Formula; Symmetry; System; Method; Result
ordered CdTe0.5Se0.5; P-4m2, #115; -3% biaxial strain in the (001) plane; PBE; "energy relative to the unstrained cell 8.172 meV/atom; mean in-plane stress, positive in tension -1.325 GPa"
IrCoAl2; P4/mmm, #123; +2.4% uniaxial strain along [100]; CHGNet 0.3.0 (machine-learned potential); "energy relative to the unstrained cell 2.337 meV/atom; uniaxial stress, positive in tension 2.327 GPa"
TlGaSeTe; P-6m2; +3% biaxial strain in the (0001) plane, other dimensions held; PBE+D3(BJ); "energy relative to the unstrained cell 12.35 meV/atom; mean in-plane stress, positive in tension 2.106 GPa"
WMo2; Fmmm, #69; +2% uniaxial strain along [010], other dimensions held; EAM (force field); "energy relative to the unstrained cell 8.745 meV/atom; uniaxial stress, positive in tension 8.722 GPa"
rhombohedral SbI3; -; +3% biaxial strain in the (0001) plane, other dimensions held; PBE+D3(BJ); "energy relative to the unstrained cell 6.755 meV/atom; mean in-plane stress, positive in tension 0.826 GPa"
Pb3SnTi2O9; Pmm2, #25; +3.6% biaxial strain in the (010) plane, other dimensions held; PBE; "energy relative to the unstrained cell 14.66 meV/atom; mean in-plane stress, positive in tension 4.355 GPa"
Ru2Co4NiPt; P2/m, #10; -3% biaxial strain in the (010) plane; MACE-MPA-0 (machine-learned potential); "energy relative to the unstrained cell 31.13 meV/atom; mean in-plane stress, positive in tension -13.80 GPa"
Pb7SeTe6; C2/m; -0.8% biaxial strain in the (001) plane; PBEsol; "energy relative to the unstrained cell 1.049 meV/atom; mean in-plane stress, positive in tension -0.638 GPa"
ferroelectric NaNO2; -; -1% uniaxial strain along [010]; PBE+D3; "energy relative to the unstrained cell 0.282 meV/atom; uniaxial stress, positive in tension -0.533 GPa"
TiSiO4; Cmmm, #65; +4.5% uniaxial strain along [001], other dimensions held; SevenNet-l3i5 (machine-learned potential); "energy relative to the unstrained cell 26.68 meV/atom; uniaxial stress, positive in tension 19.69 GPa"
Te4Se5; P1, #1; -1.5% biaxial strain in the (100) plane; PBEsol; "energy relative to the unstrained cell 2.506 meV/atom; mean in-plane stress, positive in tension -0.951 GPa"
HgBr; I4/mmm; +1.6% uniaxial strain along [100], other dimensions held; rev-vdW-DF2; "energy relative to the unstrained cell 0.349 meV/atom; uniaxial stress, positive in tension 0.296 GPa"
ordered TiS0.5Se1.5; -; nanosheet, +1.5% uniaxial strain in its plane, at right angles to a shortest lattice vector, other dimensions held; LDA; "energy relative to the unstrained cell 1.132 meV/atom; uniaxial stress, positive in tension 1.053 N/m"
ordered Hg0.5Zn0.5Se; R3m, #160; +1.6% biaxial strain in the (11-20) plane; PET-MAD-S 1.6 (machine-learned potential); "energy relative to the unstrained cell 3.983 meV/atom; mean in-plane stress, positive in tension 1.474 GPa"
rock-salt SrTe; -; +2.4% uniaxial strain along [001], other dimensions held; PBE; "energy relative to the unstrained cell 4.483 meV/atom; uniaxial stress, positive in tension 1.546 GPa"
LaScBiAlO6; R3, #146; +1.8% shear strain between [11-20] and [1-100]; PET-OMAD-S (machine-learned potential); "energy relative to the unstrained cell 1.067 meV/atom; shear stress 1.282 GPa"